Computed values

a free-standing (100) film of 8 cation layers cut from anatase (I41/amd) TiO2, 2×1 cell, with 4 HCl taken up on each face per 72 Å² cell
functional: PBEsol on r2SCAN+rVV10 geometries
remark: not checked against measurements; these methods wrongly put other TiO2 phases below rutile
energy relative to bulk rutile (P42/mnm) and isolated HCl at 0 K: -127.6 meV per cation
bulk energy difference ΔE (parent crystal minus P42/mnm rutile): -63.4 meV per cation